First-principles data

| Compound | Case | Theory | Remark | Core-level O 1s binding energy (from the vacuum level of the adsorbate-free surface, calibrated to one measured line) [eV] |
|---|---|---|---|---|
| hydroxylated hexagonal La2O3(0001) surface at a coverage of 10.0 OH nm⁻² | surface O atom (bonded to O and 3 La; 2.6 Å below the adsorbate-free surface's top heavy atom) beside reacted Cl2 (split into 2 × Cl (on La)), adsorption density 0.83 nm⁻² | PBEsol ΔSCF on r²SCAN+rVV10 geometries | its lab check passed, but had no case like this; one of several forms of this termination; the surface is metastable, as it has a lower form; other products may be lower; a little less sure, as it converged slowly | 535.05 |